LDA predicts that H_{O} (site 3 of 3) in rhombohedral Mg4O5Zn [#166] (site fraction 1/20) (remark: doubtful) has a total magnetic moment per cell of 0.000 Bohr magnetons and a highest spin moment of any atom of 0.000 Bohr magnetons.
r²SCAN predicts that Li_{Cd} in hexagonal CdNaP [#186] (site fraction 1/8) (remark: doubtful) has a total magnetic moment per cell of 0.153 Bohr magnetons and a highest spin moment of any atom of 0.019 Bohr magnetons.
AM05 predicts that Ga_{Be} in trigonal BeCdHgSe3 [#156] (site fraction 1/4) (remark: doubtful: the moment doesn't fit the electron count, so bands are partly filled on this k-mesh) has a total magnetic moment per cell of 0.666 Bohr magnetons and a highest spin moment of any atom of 0.171 Bohr magnetons.
r²SCAN gives F substituting for O (5-fold site) in BaBe3O4 [P-62c] (1 in 32) a total magnetic moment per cell of 1 Bohr magnetons and a highest spin moment of any atom of 0.030 Bohr magnetons.
GGA-PBE predicts that neutral V_{Sb} in tetragonal AlSb (aluminium antimonide) [#119] (biaxially strained by +1.6% in the (001) plane, cell of 54 atoms) (remark: doubtful) has a total magnetic moment per cell of 0.498 Bohr magnetons and a highest spin moment of any atom of 0.020 Bohr magnetons.
GGA-PBEsol predicts that neutral V_{As} (site 3 of 3) in tetragonal AlAs3Ga2 [#115] (24-atom supercell) (remark: doubtful) has a total magnetic moment per cell of 0.003 Bohr magnetons and a highest spin moment of any atom of 0.000 Bohr magnetons.
GGA-PBEsol predicts that neutral V_{Al} (site 1 of 4) in triclinic Al2As4Ga3InP2 [#1] (24-atom supercell) (remark: doubtful) has a total magnetic moment per cell of 0.453 Bohr magnetons and a highest spin moment of any atom of 0.064 Bohr magnetons.
LDA gives Fe_{Ga} (site 4 of 5) in monoclinic As6Ga5In [#8] (10% Fe doping) (remark: doubtful: the moment doesn't fit the electron count, so bands are partly filled on this k-mesh) a total magnetic moment per cell of 3.663 Bohr magnetons and a highest spin moment of any atom of 2.768 Bohr magnetons.